DFT results

Within DFT-r2SCAN, off-center N on the Ni site in Ni2Al3 intermetallic (#164) is found to have a relaxation volume V_rel calculated with a supercell of 180 lattice sites of -0.5 Å^3, a distance from the point-defect atom to the closest aluminum atom of 1.81 Å, an off-center displacement of the N defect atom of 0.96 Å and a Q_Bader(N), defect atom of -2.50 e.
Interstitial O in Co (P63/mmc) (ferromagnetic, most stable site, O next to 6 Co) was studied in RPBE (remark: rough, from a coarse k-mesh), where its V_rel equals 10.1 Å^3.
Within r2SCAN (VASP), C-site S at the (111) ISF in C (#227) (charge 0) is found to have a relaxation volume far from the fault of 8.5 Å^3.
Within DD-r2SCAN, interstitial W in zinc-blende GaAs (F-43m) (in its lowest form at each charge) is found to have a relaxation volume ΔV_rel of the +2 charge state, Fermi energy at the valence band edge of 12.9 Å^3, a relaxation volume (charge state +2, electron reservoir at the CBM) of 49.4 Å^3, a biaxial strain coefficient of the formation energy ((001) plane, tensile strain positive) in charge state +2, Fermi energy at the valence-band maximum of -69 meV/%, a strain sensitivity of the defect formation energy under [110] uniaxial tensile stress, signed minimum over orientations (q = +2, Fermi level at VBM) of -39 meV/% and a max. dE_f/dε over orientations (uniaxial stress ∥ [110], tensile ε > 0, q = +2, EF = E_VBM) of -29 meV/%.